Ta2N (P-31m), Cl_i diffusion, at rest Cl takes a site of N and pushes that atom out, at the highest saddle for diffusion within the (001) plane, Cl next to 6 Ta and 4 N; r2SCAN; closest Cl-Ta contact: 2.28 Å; closest Cl-N contact: 2.65 Å; d(Cl–nearest ideal Ta site): 1.74 Å; site-to-site distance d for the Cl jump: 1.37 Å